As measured, Cu2ZnSnSe4 (kesterite, I-4) has a band gap of 1.0 eV (approximate value). Calculations on Cu2ZnSnSe4 (I-42m) with HSE06 hybrid DFT yield a calculated minimum vertical band gap of 0.606 eV.

Calculations on Al5Bi2PSb2 (R3m) (+1.6% (0001) biaxial strain) with r2SCAN meta-GGA yield a ΔE vs. the undeformed cell of 5.348 meV/atom and a half-trace of the in-plane stress tensor (compression negative) of 1.823 GPa.

With r2SCAN meta-GGA, we obtain for Ba2CoGa (R3m) (uniaxial strain ε = +0.5% along [11-20]) a mean atomic volume of 35.6 Å³/atom.

Calculations on HfNb2N (P4/nmm) with optB88-vdW (remark: doubtful: it includes the strain energy of another functional's geometry) yield a ΔEf of -0.93 eV atom⁻¹.

Calculations on AgAuInPd (I-4m2) with HISS yield a near-Fermi-level density of states (DOS, window half-width ≈ 0.2 eV) of 0.282 states/eV per atom, a Fermi-surface average of vF of 13.04 10⁵ m/s, a G_Hill of 25.52 GPa, an aggregate Young's modulus Y (VRH) of 71.67 GPa, a C11 of 148.8 GPa and a C12 of 99.12 GPa.

Calculations on La4Se3Sn (I4/mmm) (uniaxial strain ε = -0.8% along [100]) with r2SCAN+SOC yield a near-Fermi-level density of states (DOS, window half-width ≈ 0.2 eV) of 0.435 states/eV per atom.

With r2SCAN+D3(BJ)-ATM, we obtain for CsAlSe2 (C2/c) an orientationally averaged electronic relative permittivity εr,∞ of 3.630 and a long-wavelength refractive index n∞ averaged over polarisation directions of 1.905.

With HSE06 hybrid DFT, we obtain for AgP2Zr6 (P-62m) a calculated bandgap of 0.00 eV.

With GGA-PBEsol, we obtain for RuAl2 (Fddd) (+0.5% biaxial strain in the (100) plane) (remark: without LO-TO splitting) a top zone-centre optical mode of 465 cm⁻¹.

Calculations on Ca2Pd2Si (Immm) with r2SCAN+SOC yield a ΔEf of -0.79 eV atom⁻¹.

With PET-OMAD-S (machine-learned potential), we obtain for YRuIr (Imma) (-3% biaxial strain in the (001) plane) a ΔE vs. the undeformed cell of 24.30 meV/atom and a half-trace of the in-plane stress tensor (compression negative) of -7.778 GPa.

With HSE06 hybrid DFT, we obtain for AlCoIrZr (F-43m) a mean atomic volume of 15.2 Å³/atom.